r2SCAN meta-GGA gives substitutional Sn on the Hf site in Hf2CN4 (P-3m1, no. 164) (1 in 8) a length of lattice vector a of 3.513 Å, a unit-cell parameter c of 8.105 Å, a ⟨d_NN⟩ (dopant site, 4-fold coordination) of 2.084 Å and a volumetric strain based on volume per atom of 0.697 %.
r2SCAN meta-GGA gives the calcium tin telluride Ca2SnTe3 (C2/m, no. 12) a length of lattice vector a of 7.817 Å, a length of lattice vector b of 13.62 Å and a unit-cell parameter c of 4.520 Å.
r2SCAN+D3(BJ) predicts that substitutional I on the S site in IrSF (R3m, no. 160) (1 in 16) has a length of lattice vector a of 3.362 Å, a unit-cell parameter c of 14.84 Å, a ⟨d_NN⟩ (dopant site, 3-fold coordination) of 2.524 Å and a volumetric strain based on volume per atom of 2.143 %.
r2SCAN meta-GGA gives substitutional In on the Sn site in Pt-Ni-Sn compound PtNi5Sn2 (I4/mmm, no. 139) (1 in 8) a length of lattice vector a of 5.368 Å, a unit-cell parameter c of 7.378 Å, a ⟨d_NN⟩ (dopant site, 12-fold coordination) of 2.669 Å and a volumetric strain based on volume per atom of 0.022 %.
DFT (PBEsol) predicts that VWPd (P4/nmm) has a length of lattice vector a of 2.953 Å, a unit-cell parameter c of 9.927 Å, a density of 13.09 g/cm3, an average distance from each atom to its closest neighbor of 2.610 Å, a mean bond length at the V site for 8-fold coordination of 2.576 Å and a mean bond length at the W site for 8-fold coordination of 2.666 Å.
DFT (PBEsol) predicts that Ruddlesden-Popper Sr2TiO4 (I4/mmm, no. 139) has a length of lattice vector a of 3.871 Å and a unit-cell parameter c of 12.49 Å. Experimentally, it has a = 3.884, c = 12.6 Å (K2MgF4 type).
r2SCAN meta-GGA predicts that the Zr-Ta-Ru compound ZrTa5Ru6 (P2/m, no. 10) has a length of lattice vector a of 4.524 Å, a length of lattice vector b of 6.170 Å, a unit-cell parameter c of 7.070 Å, a density of 13.90 g/cm3, an average distance from each atom to its closest neighbor of 2.692 Å and a conventional unit cell angle β of 104.1 °.
r2SCAN meta-GGA gives substitutional In on the Ru site in strontium ruthenium oxide SrRu2O6 (P-31m, no. 162) (16.7% In) (remark: doubtful: the cells may be in different spin or electronic states, so their differences needn't come from the stated change) a length of lattice vector a of 5.273 Å, a unit-cell parameter c of 5.231 Å and a volumetric strain based on volume per atom of 2.902 %.
r2SCAN meta-GGA gives Pb2HgO2Cl2 (C2/m, no. 12) a length of lattice vector a of 11.90 Å, a length of lattice vector b of 3.927 Å, a unit-cell parameter c of 7.978 Å, a density of 7.646 g/cm3, an average distance from each atom to its closest neighbor of 2.427 Å and a conventional unit cell angle β of 123.2 °.
r2SCAN meta-GGA predicts that substitutional Mg on the Al site in Pt-Al compound Pt3Al (I4/mcm, no. 140) (12.5% Mg) has a length of lattice vector a of 5.481 Å, a unit-cell parameter c of 7.880 Å, a ⟨d_NN⟩ (dopant site, 12-fold coordination) of 2.786 Å and a volumetric strain based on volume per atom of 0.316 %.
DFT (PBEsol) gives a (10-10) slab of gadolinium palladium antimonide GdPdSb (about 8 Å thick) a length of lattice vector a of 4.559 Å, a length of lattice vector b of 7.357 Å, an average distance from each atom to its closest neighbor of 2.755 Å and a vertical distance between the top and bottom atoms of 6.646 Å.
r2SCAN meta-GGA gives In4Al3As4Sb3 (Cm, no. 8) a length of lattice vector a of 7.497 Å, a length of lattice vector b of 4.323 Å and a unit-cell parameter c of 25.02 Å.